DFT results

According to CCSD(T)//ωB97X-D3(BJ), the gas-phase dissociative ionization e⁻ + RuOCl2 → RuCl2 + O⁺ + 2 e⁻ (remark: not checked against measurements; a large triples correction; a ground state's spin is unsure; spin-contaminated) has a minimum energy thermochemically required for the reaction at 0 K of 17.87 eV. According to r²SCAN, an O atom (bonded to 2 Ga and 1 Zn; 2.00 Å from the defect) at interstitial H (charge +1; as a hydroxyl; nearest metals Zn at 2.3 Å, Zn at 2.4 Å, In at 2.5 Å, Ga at 2.7 Å and Ga at 3.4 Å) in reduced-density amorphous InGaZnO4 (ρ = 5.53 g cm⁻³) (remark: not checked against measurements; a learned potential made the glass; without the cell's charged background, about 0.2 eV higher per unit of positive charge; with the core hole its sign may differ) has an initial-state O 1s core-level binding energy shift relative to the O average in the defect-free film of 0.02 eV and an initial-state ΔBE(O 1s) vs. the same atom without the defect of 0.04 eV. At the LDA level, the 4-formula-unit SrTiO3 perovskite supercell with 3 Ba substituted for Sr (lowest arrangement found, (001) film at +1% biaxial strain, space group Pmm2, pseudocubic axes a ≤ b) (remark: not checked against measurements; for one orientation of the dopants; omits the quantum motion that keeps real SrTiO3 non-polar; includes local shifts around the defects) shows an avg. Ti polar shift ∥ a of 0.102 Å, a polar displacement parallel to b averaged over titanium sites of 0.102 Å and an average Ti polar off-centering along c of 0.000 Å. At the RPBE on rescaled r2SCAN geometries level, one chlorine atom introduced into the amorphous WSi2 structure (mean over cells, without zero-point energy) (remark: not checked against measurements; the glass itself settled at a site, which makes this unsure; a site's energy may be too low, if the glass itself settled; a most stable site has a host atom moved to another place, and a lower one may have been missed; a learned potential made the glass) shows an incorporation energy per atom at the most stable site (Cl2 gas reference) of 1.10 eV. According to HSE06-D3(BJ)//r2SCAN+rVV10, the reaction In(OCH3)* + CH3OH(g) → In(OCH3)2* + H* (on O) at a top In atom (originally bonded to 5 O) on clean bixbyite In2O3(111) (1.78 nm² cell) (remark: not checked against measurements; a state may be metastable) has a reaction energy of the ligand's uptake of -1.52 eV. At the PW6B95-D3(BJ)//ωB97X-D3(BJ) level, the reactant complex for gas-phase abstraction from WOF4 by atomic hydrogen to give WOF3 and HF (doublet) (remark: not checked against measurements; strong spin-orbit coupling is left out) shows an enthalpy at 298 K with respect to the infinitely separated reactants of 0.6 kJ/mol. According to unimolecular rate theory on ωB97M-V//PBE0-D3(BJ), gaseous AlH(CH3)Br (10 Pa in 100 Pa of N2) (remark: this method missed its lab check on main-group rates) has a log10 of the total rate of unimolecular breakdown in one step, in s⁻¹, at 100 °C of -26.5, a log10 of the total rate of unimolecular breakdown in one step, in s⁻¹, at 200 °C of -18.1, a log10 of the total rate of unimolecular breakdown in one step, in s⁻¹, at 300 °C of -12.6, a log10 of the total rate of unimolecular breakdown in one step, in s⁻¹, at 400 °C of -8.7 and an onset temperature of one-step unimolecular decomposition, criterion k_tot = 0.01 s⁻¹ of 690 °C. At the r²SCAN level, an O atom (bonded to 3 In; 2.72 Å from the defect) at an O vacancy (charge +2; the missing O was bonded to 3 In; nearest metals In at 2.2 Å, In at 2.3 Å, In at 2.3 Å, In at 3.6 Å and In at 3.6 Å) in amorphous In-Ga-O with In:Ga = 3:1 (remark: not checked against measurements; a learned potential made the glass; without the cell's charged background, about 0.2 eV higher per unit of positive charge; with the core hole its sign may differ) shows an initial-state O 1s core-level binding energy shift relative to the O average in the defect-free film of 0.03 eV and an initial-state ΔBE(O 1s) vs. the same atom without the defect of 0.07 eV. According to B3LYP-D4/C-PCM, TS1 (Ge(OH)2F-OGe(OH)3 + H3PO4, Ge–O cleavage, GeO2 cluster model, aq.) (3 further explicit waters, etchant at 1 mol/L, associative path; at this point: Ge-O forms) has a Ge-O bond distance (bond to the leaving group) of 1.752 Å, an imaginary-mode frequency ν_i (magnitude) of 51 1/cm, an incipient Ge–O bond length of 2.779 Å and an attack angle relative to the bond to the leaving group of 82 deg. According to transition-state theory on optB88-vdW//r2SCAN+rVV10, the reaction O-H* + MoO2Cl2 → O-MoO2Cl* + HCl at a full inhibitor layer of aniline (bound by aniline + OH* → C6H6N* + H2O; 3.4 per nm²), less one molecule per cell, on amorphous SiO2 with 4.1×10¹⁴ OH/cm² (1.45 nm² cell, gas at 10 Pa) (remark: not checked against measurements; one patch of a glass that a learned potential made; the slab has a lower form; with estimated vibrations) has an Arrhenius activation energy of the surface reaction starting from the adsorbed state at 400 °C of 0.96 eV, a log10 of the surface reaction rate constant relative to the adsorbed state, k in s⁻¹, T = 400 °C of 6.1, a log10(k_rev/s⁻¹) at 400 °C of 9.9 and a log10 of the fraction of impinging molecules that react at 400 °C of -6.2. At the r2SCAN + T-matrix and Boltzmann transport level, interstitial P in BN [F-43m] (charge +3, no free-carrier scattering) (remark: this method missed its lab check on dopants that give free carriers; the defect's scattering is probably a little low) shows a phonon thermal conductivity at 300 K and a defect density of 1 × 10¹⁷ cm⁻³ of 811 W/mK, a k_L (300 K, defect conc. 1e18 cm⁻³) of 783 W/mK, a phonon contribution to the thermal conductivity at 300 K with 1 × 10¹⁹ defects per cm³ of 610 W/mK, a κ_latt(300 K) at a defect concentration of 1×10²⁰ cm⁻³ of 289 W/mK and a phonon heat conductivity for 1 × 10²¹ defects per cubic centimeter at 300 K of 104 W/mK. According to r2SCAN-D4//ωB97X-D3(BJ), the gas-phase protolysis Si(CH3)3(N(CH3)2) + HI → SiI(CH3)3 + HN(CH3)2 (remark: the same calculation in ωB97M-V missed its lab check on activation energies) has a 298 K enthalpy of the transition structure for elementary step 2 of 2 on the singlet PES relative to infinitely separated reactants of 6.8 kJ/mol. At the rev-vdW-DF2//r2SCAN+rVV10 level, adsorbed O3 on an unsupported MoS2 monolayer (coverage 0.72 per nm², intact) (remark: not checked against measurements; at best metastable, as a reacted form is lower in r2SCAN+rVV10) shows an adsorption energy E_ads (negative = exothermic) of -0.25 eV. At the CCSD(T)//PBE0-D3(BJ) level, the gas-phase reaction Ti(NMe2)3(OPh) → Ti(NMe2)3 + OPh (remark: not checked against measurements) shows a bond dissociation energy at 298 K (as an enthalpy) of 401.1 kJ/mol. At the r2SCAN ΔSCF on r2SCAN+rVV10 geometries level, a C atom (in C2H3O2; bonded to 3 H and C) of reacted acetic acid (split into C2H3O2 (on Hf) and H (on N)) on aminated monoclinic HfO2(001) slab with 3.8 NH2 and 3.8 OH per nm², both in bridge sites (coverage 0.95 per nm²) (remark: its lab check passed, but had no case like this; the surface is metastable, as it has a lower form; other products may be lower) shows a C 1s BE (vs. E_vac of the adsorbate-free surface, one-point calibration to experiment) of 289.69 eV. At the r2SCAN+rVV10 level, SiPh(OMe)3 adsorbed on bare TiN(100) (coverage 0.56 per nm², intact) shows an E_def(surface) of 1.00 eV, an adsorbate strain energy (distortion/interaction analysis) of 2.00 eV, an interaction energy (E_int) of the distorted fragments, adsorbate and surface of -5.06 eV and a non-local van der Waals contribution to the adsorption energy of -1.05 eV.